Within LDA on r2SCAN+rVV10 geometries, an unsupported 6-cation-layer (001) slab cleaved from ferroelectric o-Hf0.5Zr0.5O2 (Pca21) (polar along c, Hf and Zr alternating plane by plane, 1×2 supercell, 2 OH⁻ added to the positive end and 2 H⁺ added to the negative end of the polarization, 1 Be replacing Hf and 1 missing O per 53 Å² cell, dopants placed in the outermost cation layer at the positive end) (remark: the same calculation in r2SCAN+rVV10 missed its lab check; includes a lasting rearrangement of the host; the doped film is only metastable with the dopants in the middle; includes a rearrangement of a face with the dopants in the middle) is found to have an E(Be at site) − E(Be at mid-film), negative if favorable of -1.269 eV per Be.